Computed values

compound; symmetry; case; theory; remark; result
monoclinic HfO2(010) between Mo(110) electrodes; -; "O atom (bonded to 2 Hf at 2.02 to 2.07 Å and 1 Mo at 2.02 Å; 2.1 Å into the monoclinic HfO2(010) from the electrode's outer plane) in a stack"; DFT-r2SCAN; one small model of the interface; "ground-state net Bader charge on the oxygen atom -1.28 e; number of screening electrons drawn onto the core-hole atom in states within roughly 1 eV of the Fermi energy -0.04"
monoclinic HfO2; P21/c; Ti on Hf's site next to interstitial H, charge +1, atom: O with 1 H at 0.98 Å, 1 Ti at 2.13 Å and 2 Hf at 2.21 to 2.27 Å, 1.0 Å from the defect; DFT-r2SCAN; -; "net Bader charge on O in the ground state -1.32 e; change in O Bader charge relative to the perfect crystal -0.03 e"
α-quartz SiO2; P3221; Mg on Si's site next to S on O's site, charge 0; DFT-r2SCAN; -; "q_Bader(O) for one atom 1.2 Å from the defect center -1.36 e; q_Bader(O) for one atom 1.9 Å from the defect center -1.57 e; q_Bader(O) for one atom 2.2 Å from the defect center -1.58 e; q_Bader(Si) for one atom 2.8 Å from the defect center 3.22 e; q_Bader(Si) for one atom 3.0 Å from the defect center 3.09 e; q_Bader(Si) for one atom 3.1 Å from the defect center 3.21 e"
α-Al2O3; R-3c; interstitial H next to interstitial O, charge -1; DFT-r2SCAN; -; "q_Bader(O) for one atom 0.8 Å from the defect center -1.57 e; q_Bader(Al) for one atom 1.4 Å from the defect center 2.50 e; q_Bader(O) for one atom 1.4 Å from the defect center -1.65 e; q_Bader(Al) for one atom 1.7 Å from the defect center 2.52 e; q_Bader(O) for one atom 2.4 Å from the defect center -1.67 e; q_Bader(Al) for one atom 2.4 Å from the defect center 2.51 e"